First-principles data

[RPBE//r2SCAN+rVV10] β-ZrF4(100), reaction Zr* + 4 F* + 2 N2H4(g) → Zr vacancy + ZrF4(N2H4)2(g) at a top Zr atom (originally bonded to 6 F), 1.54 nm² cell (remark: not checked against measurements): overall reaction energy per removed atom = -0.57 eV
[HSE06-D3(BJ)//r2SCAN+rVV10] (111) CdF2, reaction Cd* + 2 F* + NH3(g) → Cd vacancy + CdF2(NH3)(g) at a top Cd atom (originally bonded to 7 F), 1.50 nm² surface cell (remark: not checked against measurements): overall reaction energy per removed atom = 3.44 eV
[RPBE//r2SCAN+rVV10] GaF3 (01-12) facet at its site of sixfold coordination, reaction Ga* + 3 F* + CH3OH(g) → Ga vacancy + GaF2(OCH3)(g) + HF(g) at a top Ga atom (originally bonded to 6 F), 2.01 nm² surface cell (remark: r2SCAN+rVV10 missed its lab check on which materials etch): overall reaction energy per removed atom = 2.31 eV
[RPBE//r2SCAN+rVV10] bulk FeCl2 [C2/m], etch reaction FeCl2(s) + CH4(g) → FeCl(CH3)(g) + HCl(g) (remark: only r2SCAN+rVV10 has a lab check's verdict): overall reaction energy per removed atom = 2.62 eV
[r2SCAN+rVV10] bulk solid phase of AgCl [Fm-3m], etch reaction AgCl(s) + THF(g) → AgCl(THF)(g): overall reaction energy per removed atom = 1.40 eV
[ωB97M-V//r2SCAN+rVV10] bulk CaO [Fm-3m], etch reaction CaO(s) + 2 HCl(g) + 2 pyridine(g) → CaCl2(py)2(g) + H2O(g) (py = pyridine) (remark: only r2SCAN+rVV10 has a lab check's verdict): overall reaction energy per removed atom = -1.49 eV
[rev-vdW-DF2//r2SCAN+rVV10] bulk solid phase of CaF2 [Fm-3m], etch reaction CaF2(s) + C2H6(g) → CaF(C2H5)(g) + HF(g) (remark: only r2SCAN+rVV10 has a lab check's verdict): overall reaction energy per removed atom = 7.00 eV
[ωB97M-V//r2SCAN+rVV10] bulk solid phase of CuCl [F-43m], etch reaction CuCl(s) + C2H6(g) → Cu(C2H5)(g) + HCl(g) (remark: only r2SCAN+rVV10 has a lab check's verdict): overall reaction energy per removed atom = 3.99 eV